According to SevenNet-0 (machine-learned potential), ordered Sn0.25Ge0.375Si0.375 (R3m) has a Voigt–Reuss–Hill shear modulus of 14.57 GPa, a Hill-averaged Young's modulus of 40.06 GPa, an elastic tensor component C11 of 75.14 GPa, an elastic tensor component C12 of 42.66 GPa, an elastic tensor component C13 of 40.27 GPa and an elastic tensor component C33 of 85.05 GPa.
At the DFT (PBEsol) level, Nb2MnRu (Fm-3m) shows a νH of 0.374, a longitudinal acoustic velocity (polycrystalline average) of 5.932 km s⁻¹, a transverse sound velocity vt of the polycrystalline aggregate of 2.663 km s⁻¹ and a Debye temperature derived from elastic moduli of 365.0 K.
At the hybrid DFT (HSE06) level, Mn3GaN (P-4m2) (on the lattice of Mn3AgN) shows a magnetic moment of 0.00 Bohr magnetons per atom.
According to SG4, PbCdLa2O4Br2 (Amm2) has a mean high-frequency relative permittivity of 4.702 and a zero-frequency electronic refractive index (directional average) of 2.168.